| formula | symmetry | system | theory | remark | result |
|---|---|---|---|---|---|
| In2B4P3Sb3 | P3m1, trigonal | - | DFT-PBEsol | - | formation energy 0.2 eV per atom |
| PbSnSTe | I-4m2, tetragonal | - | DFT (r2SCAN) | - | lattice constant a 6.234 Å; lattice constant c 12.29 Å; density 6.749 g/cm³; mean distance to the nearest neighbour 2.942 Å |
| Pt6InSb (platinum indium antimonide) | P4/mmm, tetragonal | - | PET-OMat-S (machine-learned potential) | - | volume 17 Å³ per atom |
| HgHO | C2/m, monoclinic | - | r2SCAN+D3(BJ) | without LO-TO splitting | highest zone-center phonon frequency 4202 cm⁻¹ |
| Ta-Cr-Ir-Ni compound TaCrIrNi | Pmmm, orthorhombic | - | PET-OMat-S (machine-learned potential) | - | bulk modulus 219 GPa |
| Cs2KGaF6 (cesium potassium gallium fluoride) | Fm-3m, cubic | +2% strain applied along the [001] axis | PET-OMat-S+D3(BJ) (machine-learned potential) | - | volume 19 Å³ per atom |
| Hf-Fe-Cu compound Hf4FeCu3 | Pmmm, orthorhombic | ε_biax = +2.4% in the (001) plane, all other strains zero | DFT-PBEsol | - | mean distance to the nearest neighbour 2.726 Å; shortest distance from Cu to its first shell of neighbours 2.737 Å; longest distance from Cu to its first shell of neighbours 3.255 Å |
| CsBrF2 | P6_3/mmc, hexagonal | with the lattice vectors of CsIF2 | hybrid DFT (HSE06) | - | bulk modulus 9 GPa |